Computed values

Formula & Symmetry & Case & Functional & Remark & Result \\
\hline
CsCl-type NiAl(110) with an ordered adlayer of one H atom per primitive surface cell & - & primitive in-plane cell & DFT (r2SCAN) & the layer's order was imposed & average Ni–H bond length between deposited atoms and the substrate 1.71 Å \\
InGaZnO$_{4}$ (amorphous, low density, 4.75 g/cm³) & - & Zn atom (bonded to 4 O; 3.40 Å from the defect) at an O vacancy holding one H (charge +1; as H on metal; the missing O was bonded to 2 In, 1 Ga and 1 Zn; nearest metals Ga at 2.0 Å, In at 2.0 Å, In at 2.5 Å, Zn at 2.8 Å and Zn at 3.5 Å) & HSE06 on r2SCAN geometries & such values missed their lab check; a learned potential made the glass & ⁶⁷Zn NQCC (C_Q) 23.5 MHz \\
silanol-terminated SiO$_{2}$(101) in the α-cristobalite structure, α$_{OH}$ = 4.9 OH/nm² (single silanols only) & - & reaction O-SiH(NMe2)2* + N2O → O-Si(NMe2)2(OH)* + N2 (oxidant's insertion; following O-H* + SiH(NMe2)3 → O-SiH(NMe2)2* + HNMe2; the grafted Si is bonded to one O of the surface), 1.63 nm² surface cell & RPBE//r2SCAN+rVV10 & not checked against measurements & E$_{a}$ (relative to the adsorbed state) 1.71 eV; apparent barrier referenced to separated reactants 1.86 eV; reverse activation energy from the adsorbed products 5.40 eV; energetic span of the reaction path, desorption included (largest rise from any state to a later one) 1.86 eV \\
W in place of one Sc atom in the top plane of the Sc-terminated ScSi(010) surface & - & axes c < a < b & rev-vdW-DF2 & this method missed its lab check on pure metals; reference state: run without spin, though it may be magnetic & solute segregation energy (zero at the corresponding site 4.8 Å deep, negative where this site is more stable) 0.52 eV \\
ligand substitution in water (C$_{4}$H$_{5}$NO$_{4}$²⁻ + [Ru(H$_{2}$O)$_{6}$]³⁺ ⇌ [Ru(C$_{4}$H$_{5}$NO$_{4}$)(H$_{2}$O)$_{3}$]⁺ + 3 H$_{2}$O) & - & ligand, in any protonation state: iminodiacetate & ωB97M-V/SMD//B3LYP-D4 with 12 explicit outer waters & this method missed its lab check; the method's mean absolute error on like measurements is 1.8 log units; a structure keeps a stray imaginary mode & decadic logarithm of the complexation constant at 25 °C 23.8; Δ$_{r}$G° at 25 °C -135.8 kJ/mol \\
YVB$_{4}$ & Pbam & r2SCAN cell and atomic positions, with b > a > c & r2SCAN + SOC + Boltzmann transport with a constant relaxation time & the same calculation in r2SCAN missed its lab check on Hall coefficients for a constant mean free path; so anisotropic that a polycrystal's value can lie far from the mean & ordinary Hall coefficient R$_{0}$ at 295 K in a weak field parallel to a (negative for electron-like carriers) -31.7 ×10⁻¹⁰ m³/C; ordinary R$_{H}$ (B ∥ b, B → 0, 295 K) -23.8 ×10⁻¹⁰ m³/C; initial slope dρ_H/dB of the ordinary Hall resistivity at 295 K for B ∥ c (negative if electron-like) 14.3 ×10⁻¹⁰ m³/C; low-field ordinary Hall constant at 295 K, averaged over field directions (positive if hole-like) -13.7 ×10⁻¹⁰ m³/C \\
a-Al$_{2}$O$_{3}$ (7.2 OH/nm²) & - & reaction Ru(cymene)(chd) → Ru(cymene)* + chd (Ru(cymene)(chd) = (1,3-cyclohexadiene)(p-cymene)ruthenium), supercell area 1.11 nm², p$_{gas}$ = 10 Pa & transition-state theory on optB88-vdW//r2SCAN+rVV10 & r2SCAN+rVV10 missed its lab check on sticking probabilities; a lower path may exist; crowded by its periodic images; includes a surface proton's move; one patch of a glass that a learned potential made; other bonds change too; the adsorbed product is no minimum; the products lie above the transition state; the saddle may be that of another motion; the slab has a lower form; with estimated vibrations & log10 of the net turnover frequency in s⁻¹ at 150 °C, neglecting competing reactions -28.3; log10 of the net turnover frequency in s⁻¹ at 250 °C, neglecting competing reactions -21.4; log10 of the net turnover frequency in s⁻¹ at 350 °C, neglecting competing reactions -17.9; log10 of the net turnover frequency in s⁻¹ at 450 °C, neglecting competing reactions -15.5 \\
single Mg atom adsorbed on graphene & - & - & r2SCAN+rVV10 & - & distance to the closest C atom at the energetically most favorable site 3.85 Å; height above the topmost atom of the clean surface at the most stable adsorption site 3.57 Å; q$_{Bader}$ at the most stable adsorption site 0.06 e; unsigned Hirshfeld spin moment of the adatom in its ground-state adsorption site 0.00 μB \\
gaseous GeCl3(OEt) & - & name: trichloro(ethoxy)germane & ωB97X-D3(BJ) & - & Hirshfeld charge on Ge 0.49 e; lowest Cl Hirshfeld atomic charge -0.12 e; most positive Hirshfeld charge on a single Cl atom -0.10 e; Hirshfeld charge on the ethoxy ligand -0.14 e \\
AlN, layered hexagonal, buckling suppressed by constraint, Sc dopant on 41.7% of cation sites & - & epitaxially strained to the (0001) plane of the wurtzite phase at -1% biaxial strain, single Al$_{28}$Sc$_{20}$N$_{48}$ SQS & HSE06 on r2SCAN+rVV10 geometries & this method missed its lab check & theoretical bandgap (counting any defect levels) 2.29 eV \\
amorphous 2:2:1 indium-gallium-zinc oxide & - & O atom (bonded to 3 In; 3.95 Å from the defect) at interstitial H (charge -1; as H on metal; nearest metals In at 1.8 Å, In at 2.0 Å, Ga at 2.8 Å, In at 3.1 Å and Zn at 3.2 Å) & DFT (r2SCAN) & such values missed their lab check; a learned potential made the glass; usually not the lowest form at this charge & oxygen-17 quadrupolar coupling C_Q 4.79 MHz; asymmetry η$_{Q}$ of the quadrupole coupling tensor 0.45 \\
substitutional Te at the Σ5(210)[001] symmetric tilt grain boundary in fcc Cu & - & one Te atom per 0.14 nm² of GB area, tension normal to the GB at 0 K, lateral lattice parameters fixed, 30-site bicrystal, minimum width 3.6 Å, GB spacing 12 Å & DFT (r2SCAN) & a rearranged structure's, as it gave way in part first, so it may depend much on the loading steps & mean lateral stress (at the highest normal stress, tension positive) 5.8 GPa; shear stress on the boundary plane (at the highest normal stress) 0.0 GPa \\
4H-SiC & P63mc & Ni on Si's site, 4H polytype, charge -1, spin 3/2, on the hexagonal site of Si, about C3v symmetry, nucleus: Ni with 4 C at 1.97 to 1.99 Å, part of the defect and with the most spin & r2SCAN on HSE06 geometries & transition-metal guests' couplings missed their lab check; much of the isotropic part may be the PAW potential's error; the orbital term is left out, and may be large & Fermi contact term for ⁶¹Ni 30.9 MHz \\
the gas-phase dissociative ionization e⁻ + BMe2(NH2) → BMe2⁺ + NH2 + 2 e⁻ & - & - & r2SCAN-D4//ωB97X-D3(BJ) & not checked against measurements & minimum energy thermochemically required for the reaction at 0 K 11.60 eV \\
interstitial O in a stack with an a-Al$_{2}$O$_{3}$ dielectric and Mo(110) top and bottom electrodes & - & interface 1, 2.1 Å from the electrode's surface plane, 8.9×10¹³ /cm² & DFT (r2SCAN) & one site in one model; only its sign was checked against measurements & shift of the metal/oxide barrier for electrons (positive toward higher effective work function) -0.05 eV \\
Σ7 (41-50)[0001] symmetric tilt grain boundary in hcp Ru & - & - & DFT (r2SCAN) & this method missed its lab check & grain boundary energy (γ$_{gb}$) 2.053 J m-2; interfacial excess volume per unit area 0.29 Å \\